Simulation summary

r²SCAN+rVV10 predicts that Ti5CuSn3 [P63/mcm] has a density ρ of 6.89 g/cm3, an energy above the lowest-energy combination of other phases of -16 meV atom⁻¹, a cohesive energy Ec of 4.76 eV per atom and an electronic DOS g(EF) of 0.64 per eV per atom. HSE06 with spin–orbit coupling predicts that the In0.5Al0.0625Ga0.4375As/In0.125Al0.75Ga0.125As0.5625Sb0.4375 heterojunction (substrate: InP(001)) has a band offset CBM(In0.125Al0.75Ga0.125As0.5625Sb0.4375) − CBM(In0.5Al0.0625Ga0.4375As) of 0.890 eV, a band offset VBM(In0.5Al0.0625Ga0.4375As) − VBM(In0.125Al0.75Ga0.125As0.5625Sb0.4375) of -0.0968 eV, a calculated energy gap of In0.5Al0.0625Ga0.4375As of 0.742 eV and a calculated energy gap of In0.125Al0.75Ga0.125As0.5625Sb0.4375 of 1.53 eV. r²SCAN+rVV10 gives LiTa3O8 (110) with a Ti (0001) overlayer a shortest nearest-neighbor distance across the interface of 1.97 Å and a dipole-induced potential shift at the interface of -0.679 eV. r²SCAN+rVV10 predicts that SrPd5 (0001) with a HfRu (111) overlayer has an ideal work of separation (W_sep) of 4.47 J/m2, a shortest nearest-neighbor distance across the interface of 2.46 Å and a ΔΦ (HfRu relative to SrPd5) of -1.74 eV. r²SCAN+rVV10 gives P-3m1 PtSe2(0001) on Fm-3m K2Te(111) a shortest nearest-neighbor distance across the interface of 3.18 Å and a dipole-induced potential shift at the interface of 1.43 eV. r²SCAN+rVV10 predicts that Ru (0001)/MoC (10−11) has a separation work of 4.61 J/m2, a metal–substrate work of adhesion Wa (not exceeding 2σ_metal) of 4.61 J/m2, a contact angle of 65.0 deg and an interlayer distance at the interface of 2.08 Å. r²SCAN+rVV10 gives Nb2O5 (001) with a HfS2 (0001) overlayer an ideal work of separation (W_sep) of 0.223 J/m2, a shortest nearest-neighbor distance across the interface of 2.19 Å and a dipole-induced potential shift at the interface of 0.136 eV. r²SCAN+rVV10 predicts that Pt2Si (101) with a WC (10-10) overlayer has an ideal work of separation (W_sep) of 3.16 J/m2, a shortest nearest-neighbor distance across the interface of 2.08 Å and a ΔΦ (WC relative to Pt2Si) of 0.363 eV. r²SCAN+rVV10 with HSE06 band edges gives a ScB2 (0001)/cubic HfO2 (111) Schottky contact, fit 2 (remark: this method failed a lab check: a barrier's change between two metals on one substrate) an electron barrier height of 0.841 eV and a hole barrier height of 4.59 eV. r2SCAN predicts that amorphous HfO2 covered by Y3Ir (remark: a learned potential made the glass; this method failed a lab check: effective work function on HfO₂) has an effective work function of the metal on the dielectric of 3.29 eV. r²SCAN+rVV10 gives cubic CdS (110) with a BaZrO3 (110) overlayer an ideal work of separation (W_sep) of 1.16 J/m2, a shortest nearest-neighbor distance across the interface of 2.39 Å and a dipole-induced potential shift at the interface of -0.830 eV. r²SCAN+rVV10 gives P63/mmc NiSb(10-10) on I41/a CaWO4(001) a shortest nearest-neighbor distance across the interface of 3.02 Å and a dipole-induced potential shift at the interface of -0.106 eV.